Computed values

DFT (PBEsol) gives CsOsF6 (space group R-3) (-1.5% uniaxial strain along [1-100]) a frequency of the lowest Γ-point optical mode (negative values denote imaginary frequencies) of 47.41 cm⁻¹.
DFT (PBEsol) predicts that monoclinic Ag<sub>2</sub>In<sub>4</sub>Ni<sub>2</sub>Bi<sub>3</sub>Sb (space group C2, monoclinic) (remark: doubtful: the cell and its end members may not have kept one structure) has a mixing energy relative to AgIn<sub>2</sub>NiBi<sub>2</sub> and AgIn<sub>2</sub>NiSb<sub>2</sub> in the F222 structure of -1.809 meV atom⁻¹.